Computed values

| Formula | Space group | Case | Theory | Result |
|---|---|---|---|---|
| orthorhombic CaSn2O4(110) slab | Imma, #74 | terminated by a half layer of Sn over O | r2SCAN | displacement of surface tin atoms away from the middle of the slab -0.40 angstrom |
| trigonal BaMg2Bi2(10-11) slab | P-3m1, #164 | terminated by Mg over Bi | r2SCAN+rVV10 | displacement of surface magnesium atoms away from the middle of the slab -0.52 angstrom |
| tetragonal SrPdAgGe2(001) slab | I-4m2, #119 | terminated by a half layer of Sr over Ge | r2SCAN | displacement of surface strontium atoms away from the middle of the slab -0.35 angstrom |
| Sc2Pt4GaAl | P-3m1 | (10-11) surface, ending in half a plane of Al over Sc | r2SCAN | displacement of surface aluminum atoms away from the middle of the slab -0.26 angstrom |
| monoclinic Ni3Pd7(11-2) slab | C2/m, #12 | terminated by Ni3Pd7 over Ni3Pd7 | r2SCAN | displacement of surface palladium atoms away from the middle of the slab 0.00 angstrom; displacement of surface nickel atoms away from the middle of the slab -0.11 angstrom |
| paraelectric tin hexathiohypodiphosphate(010) slab | - | terminated by S over S | r2SCAN | displacement of surface sulfur atoms away from the middle of the slab -0.03 angstrom |
| monoclinic lithium tellurite (Li2TeO3) | C2/c, #15 | (001) face, terminated by Te over O | r2SCAN+rVV10 | displacement of surface tellurium atoms away from the middle of the slab 0.01 angstrom |
| ThNiSn | F-43m | (100) surface, ending in half a plane of Ni over ThSn | r2SCAN | displacement of surface nickel atoms away from the middle of the slab -0.69 angstrom |
| SrBi3 | Pm-3m | (110) surface, ending in half a plane of Bi over SrBi | r2SCAN+rVV10 | displacement of surface bismuth atoms away from the middle of the slab -0.25 angstrom |
| LaIr3B2 | P6/mmm | (10-10) surface, ending in half a plane of LaIr over B | r2SCAN | displacement of surface lanthanum atoms away from the middle of the slab -0.28 angstrom; displacement of surface iridium atoms away from the middle of the slab -0.20 angstrom |
| monoclinic C14H9CuNO5(10-1) slab | P21, #4 | terminated by CuO2H2 over C2H | r2SCAN+rVV10 | displacement of surface oxygen atoms away from the middle of the slab 0.05 angstrom; displacement of surface copper atoms away from the middle of the slab -0.17 angstrom |
| rhombohedral Y2CoRu3(0001) slab | R-3m, #166 | terminated by a half layer of Co over Y | r2SCAN | displacement of surface cobalt atoms away from the middle of the slab -0.27 angstrom |